{"formula": "solid Cu(C7H10F6NO)2 (C7H10F6NO has SMILES CNC(C)CC([O-])(C(F)(F)F)C(F)(F)F)", "case": "molecular crystal in the P2/c structure, primitive cell of 2 formula units", "xc": "rev-vdW-DF2", "mean Cu-O bond length [Å]": 1.918, "mean Cu-N bond length [Å]": 2.035, "shortest intermolecular F-H contact [Å]": 2.35, "shortest intermolecular F-C contact [Å]": 3.09, "shortest intermolecular C-H contact [Å]": 2.95, "shortest intermolecular Cu-F contact [Å]": 4.32}
{"formula": "near-interface oxygen vacancy in a-Al₂O₃/a-In₃GaZn₂O₈", "case": "interface 2, depth 4.2 Å into a-Al₂O₃, 3 aluminum neighbors", "xc": "r2SCAN", "remark": "one site in one model; one charge is only metastable; the same calculation in HSE06 missed its lab check", "transition level above valence band of amorphous In3GaZn2O8 (+1/0) [eV]": 2.52}
{"formula": "bilayer-stepped 4H-SiC(0001̄), otherwise H-saturated", "case": "reaction GeH4(g) → GeH3* + H* (dissociative adsorption) at two neighbouring atoms of a step's edge (bare Si and bare Si), 2.62 nm² surface cell", "xc": "r2SCAN+rVV10", "remark": "not checked against measurements; a structure isn't fully relaxed; its electronic state is in doubt", "adsorption energy before reaction (negative if bound) [eV]": -0.24, "reaction energy (from the separated reactants to the product) [eV]": -3.11}
{"formula": "nickeline (NiAs)", "sg": "P63/mmc", "case": "(0001) top surface, current in that plane and perpendicular to [11-20], single crystal with fully diffuse surfaces", "xc": "r2SCAN + a Boltzmann size-effect model", "remark": "not checked against measurements; its bulk resistivity comes from a calculation that missed its lab check; the lattice has imaginary phonons at 295 K in one or more functionals", "thin-film resistivity at 295 K (5 nm thick) [μΩ cm]": 28.4, "thin-film resistivity at 295 K (10 nm thick) [μΩ cm]": 21.4, "thin-film resistivity at 295 K (20 nm thick) [μΩ cm]": 18.0}